{"formula": "monoclinic In2Pd2Ca", "sg": "P2_1/m", "xc": "r²SCAN", "elastic constant C44 [GPa]": 31.6, "elastic constant C55 [GPa]": 18.0, "elastic constant C66 [GPa]": 23.1, "elastic constant C15 [GPa]": 1.5, "elastic constant C25 [GPa]": -5.9, "elastic constant C35 [GPa]": -6.7}